splitting of Rh(C2H4)(PF3)2* into Rh(PF3)2* + C2H4* on the mixed aluminum/rhodium-terminated RhAl(110) surface / harmonic transition-state theory on RPBE//rev-vdW-DF2 (remark: no saddle was found on the path) / 200 °C forward rate constant, log10(k/s⁻¹) 13.0 / 300 °C forward rate constant, log10(k/s⁻¹) 13.1 / 400 °C forward rate constant, log10(k/s⁻¹) 13.1 / common logarithm of the rate constant of the back reaction in s⁻¹ per site, at 300 °C and unit coverages 7.2
MoO2Cl2* + B* → MoO2Cl* + BCl* over Mo(110) at an B precoverage of 23.2 per nm², periodic surface cell of 1.12 square nanometres / harmonic transition-state theory on RPBE//rev-vdW-DF2 (remark: the barrier may be far too high, as the path may not begin at the reactant's lowest pose; may be too fast, as any rise to the separated fragments isn't counted) / log10 of the forward rate constant in s⁻¹ at 200 °C, per site at unit coverages -5.8 / log10 of the forward rate constant in s⁻¹ at 300 °C, per site at unit coverages -2.3 / log10 of the forward rate constant in s⁻¹ at 400 °C, per site at unit coverages 0.1
splitting of CH3NH2* into CH3* + NH2* on the mixed aluminum/nickel-terminated NiAl(110) surface / harmonic transition-state theory on r2SCAN+rVV10//rev-vdW-DF2 (remark: the same calculation in rev-vdW-DF2 missed its lab check on barriers) / 200 °C forward rate constant, log10(k/s⁻¹) -6.5 / 300 °C forward rate constant, log10(k/s⁻¹) -2.8 / 400 °C forward rate constant, log10(k/s⁻¹) -0.2 / common logarithm of the rate constant of the back reaction in s⁻¹ per site, at 300 °C and unit coverages -1.5 / common logarithm of the reaction probability per molecule striking the surface from the gas at 300 °C -9.6
the reaction Ta(CH3O)5* + H* → Ta(CH3O)4* + CH3OH* on Al-terminated Al3Ta(110) / harmonic transition-state theory on optB88-vdW//rev-vdW-DF2 (remark: the same calculation in rev-vdW-DF2 missed its lab check on barriers) / log10 of the forward rate constant in s⁻¹ at 200 °C, per site at unit coverages -5.0 / log10 of the forward rate constant in s⁻¹ at 300 °C, per site at unit coverages -1.8 / log10 of the forward rate constant in s⁻¹ at 400 °C, per site at unit coverages 0.5 / common logarithm of the rate constant of the back reaction in s⁻¹ per site, at 300 °C and unit coverages 6.0
splitting of CCCC(ads) into 2 C2(ads) fragments over Si-terminated tetragonal MoSi2 (112) / harmonic transition-state theory on optB88-vdW//rev-vdW-DF2 (remark: the same calculation in rev-vdW-DF2 missed its lab check on barriers; the saddle has no imaginary mode on a rigid slab; the surface itself rearranges; the barrier may be too low, as DFT didn't follow the whole path) / 200 °C forward rate constant, log10(k/s⁻¹) -4.4 / 300 °C forward rate constant, log10(k/s⁻¹) -1.1 / 400 °C forward rate constant, log10(k/s⁻¹) 1.2 / common logarithm of the rate constant of the back reaction in s⁻¹ per site, at 300 °C and unit coverages 5.9
conversion of surface-bound cyclo[C(CC)CHCHC(CH)CHCH] to cyclo[C(C)CHCHC(CC)CHCH] by O adatoms, with OH* as co-product, on Ru(0001) / harmonic transition-state theory on r2SCAN+rVV10//rev-vdW-DF2 (remark: the same calculation in rev-vdW-DF2 missed its lab check on barriers) / log10 of the forward rate constant in s⁻¹ at 200 °C, per site at unit coverages -3.0 / log10 of the forward rate constant in s⁻¹ at 300 °C, per site at unit coverages -0.2 / log10 of the forward rate constant in s⁻¹ at 400 °C, per site at unit coverages 1.9 / common logarithm of the rate constant of the back reaction in s⁻¹ per site, at 300 °C and unit coverages 4.4
the reaction Rh(cyclo[CCH2CH2CHCHCH2CH2CH])(acac)* → Rh(acac)* + cyclo[CCH2CH2CHCHCH2CH2CH]* on Rh(211), acac: acetylacetonate / harmonic transition-state theory on rev-vdW-DF2 (remark: this method missed its lab check on barriers; the barrier may be far too high, as the path may not begin at the reactant's lowest pose; DFT didn't follow the whole path) / 200 °C forward rate constant, log10(k/s⁻¹) 4.9 / 300 °C forward rate constant, log10(k/s⁻¹) 6.6 / 400 °C forward rate constant, log10(k/s⁻¹) 7.8 / common logarithm of the rate constant of the back reaction in s⁻¹ per site, at 300 °C and unit coverages 3.5
reaction cyclo[CH2CH2CH2CHCHCH]* → chd* + H* on Si-terminated Mo5Si3(110), chd: 1,3-cyclohexadiene / harmonic transition-state theory on RPBE//rev-vdW-DF2 / 200 °C forward rate constant, log10(k/s⁻¹) 6.4 / 300 °C forward rate constant, log10(k/s⁻¹) 7.5 / 400 °C forward rate constant, log10(k/s⁻¹) 8.3 / common logarithm of the rate constant of the back reaction in s⁻¹ per site, at 300 °C and unit coverages 4.7
the reaction Ir(hfac)(CO)2* + O* → Ir(hfac)(CO)* + CO2* on Ir(111), hfac: hexafluoroacetylacetonate / harmonic transition-state theory on rev-vdW-DF2 (remark: this method missed its lab check on barriers) / log10 of the forward rate constant in s⁻¹ at 200 °C, per site at unit coverages -3.4 / log10 of the forward rate constant in s⁻¹ at 300 °C, per site at unit coverages -0.6 / log10 of the forward rate constant in s⁻¹ at 400 °C, per site at unit coverages 1.5 / common logarithm of the rate constant of the back reaction in s⁻¹ per site, at 300 °C and unit coverages 2.6
the reaction Ta(HN(CH3)2)(NH2)* → Ta(NH2)* + HN(CH3)2* on N-terminated ε-TaN(10-11) / harmonic transition-state theory on rev-vdW-DF2 (remark: this method missed its lab check on barriers; the barrier may be too low, as DFT didn't follow the whole path) / 200 °C forward rate constant, log10(k/s⁻¹) 1.5 / 300 °C forward rate constant, log10(k/s⁻¹) 3.4 / 400 °C forward rate constant, log10(k/s⁻¹) 4.8 / common logarithm of the rate constant of the back reaction in s⁻¹ per site, at 300 °C and unit coverages 1.9
reaction Ti(CH3CH(CH2)CH3)CpCl2* → Ti(CH3C(CH2)CH3)CpCl2* + H* on Al-terminated Al3Ti(110) / harmonic transition-state theory on optB88-vdW//rev-vdW-DF2 (remark: the same calculation in rev-vdW-DF2 missed its lab check on barriers; the barrier may be too low, as DFT didn't follow the whole path) / 200 °C forward rate constant, log10(k/s⁻¹) 6.4 / 300 °C forward rate constant, log10(k/s⁻¹) 7.5 / 400 °C forward rate constant, log10(k/s⁻¹) 8.3 / common logarithm of the rate constant of the back reaction in s⁻¹ per site, at 300 °C and unit coverages 10.7
surface reaction Al(CH3)3Br* + ScBr2* ⟶ Al(CH3)2Br* + Sc(CH3)Br2* on the Al/Sc-terminated Al3Sc(111) slab / harmonic transition-state theory on optB88-vdW//rev-vdW-DF2 (remark: the same calculation in rev-vdW-DF2 missed its lab check on barriers; an adsorbate has partly split; the saddle is only one stage's, and another may be higher; DFT didn't follow the whole path) / log10 of the forward rate constant in s⁻¹ at 200 °C, per site at unit coverages 10.7 / log10 of the forward rate constant in s⁻¹ at 300 °C, per site at unit coverages 11.0 / log10 of the forward rate constant in s⁻¹ at 400 °C, per site at unit coverages 11.2
*CH2NH → *CHNH + *H on the Si/Ti-terminated Ti5Si3(0001) facet / harmonic transition-state theory on rev-vdW-DF2 (remark: this method missed its lab check on barriers; the program warned about an electronic state) / 200 °C forward rate constant, log10(k/s⁻¹) 9.4 / 300 °C forward rate constant, log10(k/s⁻¹) 10.0 / 400 °C forward rate constant, log10(k/s⁻¹) 10.5 / common logarithm of the rate constant of the back reaction in s⁻¹ per site, at 300 °C and unit coverages -4.0 / common logarithm of the reaction probability per molecule striking the surface from the gas at 300 °C 0.0
*HfCl3 → *HfCl2 + *Cl on the Hf/N-terminated HfN(100) facet / harmonic transition-state theory on optB88-vdW//rev-vdW-DF2 (remark: the same calculation in rev-vdW-DF2 missed its lab check on barriers; the program warned about an electronic state) / 200 °C forward rate constant, log10(k/s⁻¹) 9.0 / 300 °C forward rate constant, log10(k/s⁻¹) 9.6 / 400 °C forward rate constant, log10(k/s⁻¹) 10.1 / common logarithm of the rate constant of the back reaction in s⁻¹ per site, at 300 °C and unit coverages 7.7
reaction Ti(CH3CH(CH3)O)4* → Ti(CH3CH(CH3)O)3(CH3C(CH3)O)* + H* on Al-terminated γ-TiAl(110) / harmonic transition-state theory on optB88-vdW//rev-vdW-DF2 (remark: the same calculation in rev-vdW-DF2 missed its lab check on barriers) / 200 °C forward rate constant, log10(k/s⁻¹) -2.1 / 300 °C forward rate constant, log10(k/s⁻¹) 0.7 / 400 °C forward rate constant, log10(k/s⁻¹) 2.6 / common logarithm of the rate constant of the back reaction in s⁻¹ per site, at 300 °C and unit coverages 1.9 / common logarithm of the reaction probability per molecule striking the surface from the gas at 300 °C 0.0
the reaction AlH(Me-amd)* → Al(Me-amd)* + H* on Al-terminated θ-CuAl2(001), Me-amd: N,N'-dimethylacetamidinate / harmonic transition-state theory on rev-vdW-DF2 (remark: this method missed its lab check on barriers) / 200 °C forward rate constant, log10(k/s⁻¹) 6.6 / 300 °C forward rate constant, log10(k/s⁻¹) 8.0 / 400 °C forward rate constant, log10(k/s⁻¹) 9.0 / common logarithm of the rate constant of the back reaction in s⁻¹ per site, at 300 °C and unit coverages 10.0
I abstraction from adsorbed cyclo[CH(SiI)CHCHCHCH] giving adsorbed cyclo[CH(Si)CHCHCHCH] and adsorbed I on Si-terminated C54-TiSi2(111) / harmonic transition-state theory on rev-vdW-DF2 (remark: this method missed its lab check on barriers; no saddle, as the path falls straight to the products) / 200 °C forward rate constant, log10(k/s⁻¹) 8.6 / 300 °C forward rate constant, log10(k/s⁻¹) 8.9 / 400 °C forward rate constant, log10(k/s⁻¹) 9.1 / common logarithm of the rate constant of the back reaction in s⁻¹ per site, at 300 °C and unit coverages 8.8
the reaction SiHCl* → SiCl* + H* on Si-terminated NiSi2(111) / harmonic transition-state theory on r2SCAN+rVV10//rev-vdW-DF2 (remark: the same calculation in rev-vdW-DF2 missed its lab check on barriers) / 200 °C forward rate constant, log10(k/s⁻¹) 9.9 / 300 °C forward rate constant, log10(k/s⁻¹) 10.5 / 400 °C forward rate constant, log10(k/s⁻¹) 10.9 / common logarithm of the rate constant of the back reaction in s⁻¹ per site, at 300 °C and unit coverages 9.7
reaction between adsorbed RhCl2 and one hydrogen adatom giving surface-bound RhCl and HCl on the Si-terminated (011) face of MnP-structured RhSi (axes chosen so that b < a < c) / harmonic transition-state theory on rev-vdW-DF2 (remark: this method missed its lab check on barriers; no saddle was found on the path) / log10 of the forward rate constant in s⁻¹ at 200 °C, per site at unit coverages 5.2 / log10 of the forward rate constant in s⁻¹ at 300 °C, per site at unit coverages 6.9 / log10 of the forward rate constant in s⁻¹ at 400 °C, per site at unit coverages 8.1 / common logarithm of the rate constant of the back reaction in s⁻¹ per site, at 300 °C and unit coverages 13.1
the reaction Ir(CH2CHCH2)2* → Ir(CH2CHCH2)* + CH2CHCH2* on Si-terminated IrSi(011) (axes b < a < c) / harmonic transition-state theory on rev-vdW-DF2 (remark: this method missed its lab check on barriers; the barrier may be too low, as DFT didn't follow the whole path) / 200 °C forward rate constant, log10(k/s⁻¹) 9.3 / 300 °C forward rate constant, log10(k/s⁻¹) 10.2 / 400 °C forward rate constant, log10(k/s⁻¹) 10.8 / common logarithm of the rate constant of the back reaction in s⁻¹ per site, at 300 °C and unit coverages 4.0
splitting of CH3NCH2CH* into CH3N* + CH2CH* on the mixed nickel/silicon-terminated NiSi(111) surface / harmonic transition-state theory on rev-vdW-DF2 (remark: this method missed its lab check on barriers) / 200 °C forward rate constant, log10(k/s⁻¹) -0.5 / 300 °C forward rate constant, log10(k/s⁻¹) 1.9 / 400 °C forward rate constant, log10(k/s⁻¹) 3.6 / common logarithm of the rate constant of the back reaction in s⁻¹ per site, at 300 °C and unit coverages -3.7
surface reaction CH2CHCH2(a) → CH2CH(a) + CH2(a) over Ni-terminated Ni2Si(100) (δ phase, axes b < a < c) / harmonic transition-state theory on optB88-vdW//rev-vdW-DF2 (remark: the same calculation in rev-vdW-DF2 missed its lab check on barriers) / 200 °C forward rate constant, log10(k/s⁻¹) -0.6 / 300 °C forward rate constant, log10(k/s⁻¹) 1.6 / 400 °C forward rate constant, log10(k/s⁻¹) 3.3 / common logarithm of the rate constant of the back reaction in s⁻¹ per site, at 300 °C and unit coverages 8.8
reaction AlH(Me-amd)* → AlH* + Me-amd* on Al-terminated RuAl(100), Me-amd: N,N'-dimethylacetamidinate / harmonic transition-state theory on rev-vdW-DF2 (remark: this method missed its lab check on barriers) / 200 °C forward rate constant, log10(k/s⁻¹) 11.0 / 300 °C forward rate constant, log10(k/s⁻¹) 11.3 / 400 °C forward rate constant, log10(k/s⁻¹) 11.6 / common logarithm of the rate constant of the back reaction in s⁻¹ per site, at 300 °C and unit coverages 10.1
reaction Ru(acac)(CO)* → Ru(acac)* + CO* on Ru/Si-terminated CsCl-type RuSi(110), acac: acetylacetonate / harmonic transition-state theory on optB88-vdW//rev-vdW-DF2 (remark: the same calculation in rev-vdW-DF2 missed its lab check on barriers) / 200 °C forward rate constant, log10(k/s⁻¹) 5.1 / 300 °C forward rate constant, log10(k/s⁻¹) 6.7 / 400 °C forward rate constant, log10(k/s⁻¹) 7.7 / common logarithm of the rate constant of the back reaction in s⁻¹ per site, at 300 °C and unit coverages 9.4